Calculated properties

## triclinic C8H9ClN2O3 (P-1)
SCAN+rVV10 results
remark: doubtful: it includes the strain energy of another functional's geometry
formation energy from the elements: -0.41 eV atom⁻¹

## orthorhombic CdAu6Sb (Pmm2)
PBEsol+D3(BJ) results
remark: doubtful: it includes the strain energy of another functional's geometry
formation energy from the elements: -0.08 eV atom⁻¹

## tetragonal Cr7V (I4/mmm)
optB88-vdW results
remark: doubtful: it includes the strain energy of another functional's geometry
formation energy from the elements: -0.03 eV atom⁻¹

## orthorhombic ZnCu2GeTe4 (Aem2)
HSE06 hybrid DFT results
remark: doubtful: it includes the strain energy of another functional's geometry
formation energy from the elements: -0.30 eV atom⁻¹

## tetragonal Sc2CS (P-4m2)
HSE06 hybrid DFT results
remark: doubtful: it includes the strain energy of another functional's geometry
formation energy from the elements: -1.09 eV atom⁻¹

## rhombohedral IrCdF6 (R-3)
SevenNet-0 (machine-learned potential) results
formation energy from the elements: -1.73 eV atom⁻¹

## Cd3Hg2S5 (Imm2)
PET-OMAD-S (machine-learned potential) results
formation energy from the elements: -0.45 eV atom⁻¹

## monoclinic AuAgMo16 (C2/m)
HSE06 hybrid DFT results
remark: doubtful: it includes the strain energy of another functional's geometry
formation energy from the elements: 0.24 eV atom⁻¹

## tetragonal Ga5IrHf (P4/mmm)
DFT (PBEsol) results
formation energy from the elements: -0.43 eV atom⁻¹

## orthorhombic La5P4S (Immm)
HSE06 hybrid DFT results
formation energy from the elements: -1.96 eV atom⁻¹

## cubic Y3GeC (Pm-3m)
HSE06 hybrid DFT results
formation energy from the elements: -0.68 eV atom⁻¹

## orthorhombic Cu4Ag3Co (Pmm2)
DFT (PBEsol) results
formation energy from the elements: 0.21 eV atom⁻¹

## monoclinic Al3Sc6Cd2Mg (C2/m)
r2SCAN meta-GGA results
formation energy from the elements: -0.38 eV atom⁻¹

## Pb7SSe4Te2 (R-3m)
BEEF-vdW results
remark: doubtful: it includes the strain energy of another functional's geometry
formation energy from the elements: -0.54 eV atom⁻¹

## monoclinic Ti3MoS6Se2 (C2/m)
r2SCAN meta-GGA results
formation energy from the elements: -1.21 eV atom⁻¹

## tetragonal ScAsS (P4/nmm)
r2SCAN meta-GGA results
formation energy from the elements: -1.53 eV atom⁻¹

## orthorhombic AlIn4PAs4 (Imm2)
r2SCAN meta-GGA results
formation energy from the elements: -0.43 eV atom⁻¹

## Ag2Sn2Te3 (P21/c)
DFT (PBEsol) results
formation energy from the elements: -0.09 eV atom⁻¹

## CdPd5AlGa (I4mm)
MS0 results
formation energy from the elements: -0.67 eV atom⁻¹

## trigonal NiCoCl6 (P-31m)
vdW-DF-cx results
formation energy from the elements: -0.91 eV atom⁻¹

## triclinic SnCdGePAs (P1)
r2SCAN meta-GGA results
formation energy from the elements: -0.06 eV atom⁻¹

## rhombohedral Ga3InB3As7 (R3m)
DFT (PBEsol) results
formation energy from the elements: 0.07 eV atom⁻¹

## tetragonal RhW5 (P4/mmm)
DFT (PBEsol) results
formation energy from the elements: 0.14 eV atom⁻¹

## Hf3PtS4Te4 (P2/m)
r2SCAN+rVV10 results
formation energy from the elements: -1.02 eV atom⁻¹

## orthorhombic AlCdBr5 (Immm)
optB88-vdW results
formation energy from the elements: -1.13 eV atom⁻¹

## MgPb2SnTe4 (P2/m)
HSE06 hybrid DFT results
remark: doubtful: it includes the strain energy of another functional's geometry
formation energy from the elements: -0.53 eV atom⁻¹

## Cd2SeTe (P4/nmm)
DFT-LDA results
formation energy from the elements: -0.33 eV atom⁻¹

## orthorhombic SnTa2Se4 (Imm2)
MS2 results
remark: doubtful: it includes the strain energy of another functional's geometry
formation energy from the elements: -0.69 eV atom⁻¹

## zincblende TaN (F-43m)
DFT-LDA results
formation energy from the elements: -1.06 eV atom⁻¹
experiment: TaN (phase not stated): formation enthalpy = -58.2 kcal/mol (298 K)

## trigonal W4Hf5 (P-3m1)
r2SCAN meta-GGA results
remark: doubtful: it includes the strain energy of another functional's geometry
formation energy from the elements: 0.14 eV atom⁻¹

## Ti5VC6 (C2/m)
r2SCAN meta-GGA results
formation energy from the elements: -0.98 eV atom⁻¹

## rhombohedral BiAgTe2 (R-3m), starting from the P-3m1 structure
DFT (PBEsol) results
formation energy from the elements: -0.14 eV atom⁻¹